Calculations on NbWMo₃ (Cmcm) with r2SCAN+SOC (remark: doubtful: it includes the strain energy of another functional's geometry) yield an energy of mixing from W2Mo3 and Nb2Mo3 in the I4/mmm structure of -16.44 meV/atom.